{"compound": "Al2GeTe4", "space_group": "I-4", "method": "r2SCAN+rVV10", "basal-plane hole effective mass [m_e]": 0.36, "hole effective mass along the c axis [m_e]": 2.3}
{"compound": "CsOsF6", "space_group": "R-3", "method": "r2SCAN shifted to the HSE06 gap", "no(589 nm)": 1.59, "index of refraction along c at a wavelength of 589 nm": 1.60}